Formula	Symmetry	Case	Method	Substitution energy E$_{sub}$ [eV]
triclinic Sn$_3$Si$_4$C$_3$	#1	B at the C position (site 3 of 3), 1 in every 9 substituted	PET-OMAD-S (machine-learned potential)	-0.62
tetragonal Ti$_8$MnCu$_3$	#123	Cd at the Cu position (site 1 of 2), 1 in every 12 substituted	r²SCAN	0.55
trigonal ordered Zr$_{0.5}$Ti$_{1.5}$C	#164	P at the C position (next to 6 Ti), 1 in every 12 substituted	PET-OMat-S (machine-learned potential)	0.12
Ga4BP5	I-4m2	Ge substituting for P (site 2 of 3), 1 in 25	GGA-PBEsol	1.26
tetragonal CuIn$_3$P$_2$S$_2$	#115	Bi at the S position, 1 in every 8 substituted	PET-OMat-S (machine-learned potential)	1.93
monoclinic Y$_3$Ag$_3$Al$_8$	#12	Si at the Al position (5-fold site), 1 in every 16 substituted	PET-OMat-S (machine-learned potential)	0.02
A15 Nb3Al	Pm-3n	Au substituting for Al, 1 in 8	r²SCAN+SOC	-0.07
chalcopyrite CuAlS2	I-42d	Se substituting for Al, 1 in 8	r²SCAN	5.13
monoclinic Au$_4$InSn$_5$	#12	Li at the Au position (next to 2 In and 4 Sn), 1 in every 20 substituted	GGA-PBEsol	-0.02
Heusler NbRu$_2$Al	-	Ga at the Ru position, 1 in every 16 substituted	OFR2	1.96
L12 Pt$_3$Ag	#221	Sn at the Ag position, 1 in every 8 substituted	GGA-PBEsol	-1.47
tetragonal MgZnGaAl$_2$	#107	Li at the Mg position, 1 in every 5 substituted	PET-MAD-S 1.6 (machine-learned potential)	-0.43